According to ωB97M-V/SMD//B3LYP-D4, Si–O bond cleavage in SiF$_3$-OSi(OH)$_3$ (a cluster model of SiO$_2$) by HF$_2$⁻ in aqueous solution (1 M etchant, 4 more waters treated explicitly, associative channel) (remark: this method missed its lab check; the change with temperature is unreliable) has a ΔG‡ at 80 °C (maximum rise in G from the reactants or any prior minimum) of 22.3 kJ/mol and a log10 k (Eyring, per bond, k in s⁻¹, 80 °C, 1 M etchant) of 9.6.
According to ωB97M-V/SMD//B3LYP-D4, the aqueous cleavage of the Si-N bond of Si(OPO(OH)2)(OH)2-NHSiH3 (a cluster model of nitride in phosphoric acid) by H2F3⁻ (3 further explicit waters, etchant at 1 mol/L, associative path) (remark: this method missed its lab check; the change with temperature is unreliable; ωB97M-V's Si-N barriers are far below those from measured etch rates) has a ΔG‡ at 80 °C (maximum rise in G from the reactants or any prior minimum) of 18.0 kJ/mol and a log10 k (Eyring, per bond, k in s⁻¹, 80 °C, 1 M etchant) of 10.2.
According to ωB97M-V/SMD//B3LYP-D4, the aqueous cleavage of the Si-O bond of Si(OSiH3)2(O⁻)-OSiH3 (a cluster model of SiO2 in an alkali) by OH⁻ (1 M etchant, 3 more waters treated explicitly, associative channel) (remark: this method missed its lab check; the change with temperature is unreliable; continuum solvation is poor at so high a charge) has a ΔG‡ at 80 °C (maximum rise in G from the reactants or any prior minimum) of 89.3 kJ/mol and a log10 k (Eyring, per bond, k in s⁻¹, 80 °C, 1 M etchant) of -0.3.
At the ωB97M-V/SMD//B3LYP-D4 level, the aqueous cleavage of the Ge-O bond of Ge(OH)F2-OSiH3 (a cluster model of SiGe's oxide) by water (3 further explicit waters, in pure water, associative path) (remark: this method missed its lab check; the change with temperature is unreliable) shows an overall free-energy barrier ΔG‡ (80 °C, largest climb from the reactants or any earlier minimum, even an off-pathway one) of 26.8 kJ/mol, a log10 of the reaction rate per bond in 1/s from the Eyring equation for pure water at 80 °C of 8.9, an overall free-energy barrier ΔG‡ (160 °C, largest climb from the reactants or any earlier minimum, even an off-pathway one) of 38.9 kJ/mol and a log10 of the reaction rate per bond in 1/s from the Eyring equation for pure water at 160 °C of 8.3.
According to ωB97M-V/SMD//B3LYP-D4, the acid hydrolysis of the Si–Si bond in the silicon cluster model SiH(OH)$_2$-SiH$_3$ by H$_3$O⁺ in aqueous solution (adduct-free direct pathway, 1 M etchant, 3 added explicit waters) (remark: this method missed its lab check; the change with temperature is unreliable; probably too high, as the hydronium must stay beside the bond) has a ΔG‡ at 80 °C (maximum rise in G from the reactants or any prior minimum) of 152.0 kJ/mol, a log10 k (Eyring, per bond, k in s⁻¹, 80 °C, 1 M etchant) of -9.6, a ΔG‡ at 160 °C (maximum rise in G from the reactants or any prior minimum) of 168.4 kJ/mol and a log10 k (Eyring, per bond, k in s⁻¹, 160 °C, 1 M etchant) of -7.4.
According to ωB97M-V/SMD//B3LYP-D4, HF$_2$⁻-induced splitting of the Ti–N bond in the oxidized titanium nitride surface model Ti(OH)$_3$-NHTi(OH)$_3$ under aqueous conditions (3 extra explicit H2O, [etchant] = 1 M, incoming ligand coordinates to the metal first) (remark: this method missed its lab check; the change with temperature is unreliable; the metal has fewer neighbors than in many solids, so may react far more easily than its film; the metal may hold too few waters; ωB97M-V's barriers on metals are below measured ones; forms with a further bridge, which can be much lower, were left out) has a ΔG‡ at 80 °C (maximum rise in G from the reactants or any prior minimum) of 18.1 kJ/mol and a log10 k (Eyring, per bond, k in s⁻¹, 80 °C, 1 M etchant) of 10.2.
According to ωB97M-V/SMD//B3LYP-D4, the aqueous cleavage of the Si-O bond of Si(CH3)2-O in the ring Si(CH3)2O(SiH2O) (a cluster model of a low-k organosilicate) by HF with H3O⁺ (associative route in 1 M pre-associated etchant with 3 extra explicit solvent waters) (remark: this method missed its lab check; the change with temperature is unreliable) has a ΔG‡ at 80 °C (maximum rise in G from the reactants or any prior minimum) of 46.7 kJ/mol and a base-10 logarithm of the per-bond Eyring rate in s⁻¹ at 80 °C and a pre-associated etchant concentration of 1 mol L⁻¹ of 6.0.
At the ωB97M-V/SMD//B3LYP-D4 level, the aqueous cleavage of the Zr-O bond of Zr(OH)3-OZr(OH)3 (a cluster model of ZrO2) by H3PO4 (2 further explicit waters, etchant at 1 mol/L, a path on which the metal first binds the new group) (remark: this method missed its lab check; the change with temperature is unreliable; another path, with a much lower barrier, may be taken instead; the metal has fewer neighbors than in many solids, so may react far more easily than its film; the metal may hold too few waters; ωB97M-V's barriers on metals are below measured ones; forms with a further bridge, which can be much lower, were left out) shows a ΔG‡ at 80 °C (maximum rise in G from the reactants or any prior minimum) of 51.1 kJ/mol, a log10 k (Eyring, per bond, k in s⁻¹, 80 °C, 1 M etchant) of 5.3, a ΔG‡ at 160 °C (maximum rise in G from the reactants or any prior minimum) of 51.9 kJ/mol and a log10 k (Eyring, per bond, k in s⁻¹, 160 °C, 1 M etchant) of 6.7.
According to ωB97M-V/SMD//B3LYP-D4, the aqueous cleavage of the Si-O bond of Si(OH)3-OAl(OH)2(H2O) (a cluster model of a silicate of Al) by HF2⁻ (3 further explicit waters, etchant at 1 mol/L, associative path) (remark: this method missed its lab check; the change with temperature is unreliable; the metal has fewer neighbors than in many solids, so may react far more easily than its film; the metal may hold too few waters; forms with a further bridge, which can be much lower, were left out) has a ΔG‡ at 80 °C (maximum rise in G from the reactants or any prior minimum) of 63.4 kJ/mol and a log10 k (Eyring, per bond, k in s⁻¹, 80 °C, 1 M etchant) of 3.5.
At the ωB97M-V/SMD//B3LYP-D4 level, the aqueous cleavage of the Ti-N bond of Ti(OH)3-NHTi(OH)3 (a cluster model of the oxidised surface of a nitride of Ti) by two HF (3 more waters included explicitly, 1 mol dm⁻³ etchant with its components already associated, metal first takes up the new ligand) (remark: this method missed its lab check; the change with temperature is unreliable; the metal has fewer neighbors than in many solids, so may react far more easily than its film; the metal may hold too few waters; ωB97M-V's barriers on metals are below measured ones; forms with a further bridge, which can be much lower, were left out) shows a ΔG‡ at 80 °C (maximum rise in G from the reactants or any prior minimum) of 33.4 kJ/mol and a base-10 logarithm of the per-bond Eyring rate in s⁻¹ at 80 °C and a pre-associated etchant concentration of 1 mol L⁻¹ of 7.9.
According to ωB97M-V/SMD//B3LYP-D4, the aqueous cleavage of the Si-O bond of Si(OH)2-O in the ring Si(OH)2O(SiH2O) (a cluster model of strained SiO2) by F⁻ with NH4⁺ (associative route in 1 M pre-associated etchant with 3 extra explicit solvent waters) (remark: this method missed its lab check; the change with temperature is unreliable) has a ΔG‡ at 80 °C (maximum rise in G from the reactants or any prior minimum) of 29.9 kJ/mol and a base-10 logarithm of the per-bond Eyring rate in s⁻¹ at 80 °C and a pre-associated etchant concentration of 1 mol L⁻¹ of 8.4.
According to ωB97M-V/SMD//B3LYP-D4, the aqueous cleavage of the Si-C bond of Si(OH)F2-CH2SiH3 (a cluster model of SiC or SiCO) by F⁻ with NH4⁺ (associative route in 1 M pre-associated etchant with 3 extra explicit solvent waters) (remark: this method missed its lab check; the change with temperature is unreliable; B3LYP-D4 and ωB97M-V disagree, so the saddle may be misplaced) has a ΔG‡ at 80 °C (maximum rise in G from the reactants or any prior minimum) of 147.2 kJ/mol and a base-10 logarithm of the per-bond Eyring rate in s⁻¹ at 80 °C and a pre-associated etchant concentration of 1 mol L⁻¹ of -8.9.
At the ωB97M-V/SMD//B3LYP-D4 level, the aqueous cleavage of the Si-O bond of Si(OSiH3)(CH3)2-OSiH3 (a cluster model of a low-k organosilicate) by F⁻ with NH4⁺ (3 further explicit waters, etchant at 1 mol/L, its parts already together, associative path) (remark: this method missed its lab check; the change with temperature is unreliable) shows a ΔG‡ at 80 °C (maximum rise in G from the reactants or any prior minimum) of 89.1 kJ/mol and a base-10 logarithm of the per-bond Eyring rate in s⁻¹ at 80 °C and a pre-associated etchant concentration of 1 mol L⁻¹ of -0.3.
At the ωB97M-V/SMD//B3LYP-D4 level, the aqueous cleavage of the Si-Sb bond of SiF3-SbH2 (a cluster model of antimony-doped silicon) by water (3 further explicit waters, in pure water, associative path) (remark: this method missed its lab check; the change with temperature is unreliable) shows a ΔG‡ at 80 °C (maximum rise in G from the reactants or any prior minimum) of 65.7 kJ/mol, a log10 of the reaction rate per bond in 1/s from the Eyring equation for pure water at 80 °C of 3.2, a ΔG‡ at 160 °C (maximum rise in G from the reactants or any prior minimum) of 77.4 kJ/mol and a log10 of the reaction rate per bond in 1/s from the Eyring equation for pure water at 160 °C of 3.6.
At the ωB97M-V/SMD//B3LYP-D4 level, aqueous-phase scission of the gallium–nitrogen bond in Ga(OH)F(H$_2$O)-NHGa(OH)$_2$(H$_2$O) (a molecular model for GaN) by HF (3 extra explicit H2O, [etchant] = 1 M, incoming ligand coordinates to the metal first) (remark: this method missed its lab check; the change with temperature is unreliable; the metal has fewer neighbors than in many solids, so may react far more easily than its film; the metal may hold too few waters; ωB97M-V's barriers on metals are below measured ones; forms with a further bridge, which can be much lower, were left out) shows a ΔG‡ at 80 °C (maximum rise in G from the reactants or any prior minimum) of 62.7 kJ/mol and a log10 k (Eyring, per bond, k in s⁻¹, 80 °C, 1 M etchant) of 3.6.
At the ωB97M-V/SMD//B3LYP-D4 level, HF$_2$⁻(aq) with NH$_4$⁺(aq) cleaving the Si-Si bond of SiF-Si at a corner of a ten-atom silicon cluster capped with H modelling a (111) surface (associative route in 1 M pre-associated etchant with 3 extra explicit solvent waters) (remark: this method missed its lab check; the change with temperature is unreliable) shows a ΔG‡ at 80 °C (maximum rise in G from the reactants or any prior minimum) of 95.6 kJ/mol and a base-10 logarithm of the per-bond Eyring rate in s⁻¹ at 80 °C and a pre-associated etchant concentration of 1 mol L⁻¹ of -1.3.
According to ωB97M-V/SMD//B3LYP-D4, aqueous-phase scission of the aluminum–nitrogen bond in AlF$_2$(H$_2$O)-NHAl(OH)$_2$(H$_2$O) (a molecular model for AlN) by HF (3 extra explicit H2O, [etchant] = 1 M, incoming ligand coordinates to the metal first) (remark: this method missed its lab check; the change with temperature is unreliable; the metal has fewer neighbors than in many solids, so may react far more easily than its film; the metal may hold too few waters; ωB97M-V's barriers on metals are below measured ones; forms with a further bridge, which can be much lower, were left out) has a ΔG‡ at 80 °C (maximum rise in G from the reactants or any prior minimum) of 45.7 kJ/mol and a log10 k (Eyring, per bond, k in s⁻¹, 80 °C, 1 M etchant) of 6.1.
According to ωB97M-V/SMD//B3LYP-D4, the oxidation by aqueous H$_2$O$_2$ plus NH$_3$ of the Si-Si back bond of Si(OH)$_2$-Si on an edge of an H-capped Si10 cluster ((100) model) (nonconcerted oxidation, 3 additional explicit H₂O, 1 M preformed etchant complex) (remark: this method missed its lab check; the change with temperature is unreliable) has a ΔG‡ at 80 °C (maximum rise in G from the reactants or any prior minimum) of 58.0 kJ/mol and a base-10 logarithm of the per-bond Eyring rate in s⁻¹ at 80 °C and a pre-associated etchant concentration of 1 mol L⁻¹ of 4.3.
According to ωB97M-V/SMD//B3LYP-D4, aqueous-phase scission of the silicon–nitrogen bond in SiF$_3$-NHBH$_2$ (a molecular model for SiBN) by HF (1 M etchant, 3 more waters treated explicitly, associative channel) (remark: this method missed its lab check; the change with temperature is unreliable; ωB97M-V's Si-N barriers are far below those from measured etch rates) has a ΔG‡ at 80 °C (maximum rise in G from the reactants or any prior minimum) of 53.2 kJ/mol and a log10 k (Eyring, per bond, k in s⁻¹, 80 °C, 1 M etchant) of 5.0.
According to ωB97M-V/SMD//B3LYP-D4, the aqueous cleavage of the Ge-Ge bond of Ge(OGeH3)2(GeH3)-GeH3 (a cluster model of germanium under its native oxide) by HF2⁻ (3 further explicit waters, etchant at 1 mol/L, direct path with no adduct) (remark: this method missed its lab check; the change with temperature is unreliable; ωB97M-V's barriers for Ge and SiGe are far above those from measured etch rates) has a ΔG‡ at 80 °C (maximum rise in G from the reactants or any prior minimum) of 125.8 kJ/mol and a log10 k (Eyring, per bond, k in s⁻¹, 80 °C, 1 M etchant) of -5.7.
At the ωB97M-V/SMD//B3LYP-D4 level, the NH$_3$-promoted aqueous hydrolysis of the Si-Si bond of SiHF$_2$-SiH$_3$ (Si cluster model) (1 M etchant, 3 more waters treated explicitly, associative channel) (remark: this method missed its lab check; the change with temperature is unreliable) shows a ΔG‡ at 80 °C (maximum rise in G from the reactants or any prior minimum) of 53.9 kJ/mol and a log10 k (Eyring, per bond, k in s⁻¹, 80 °C, 1 M etchant) of 4.9.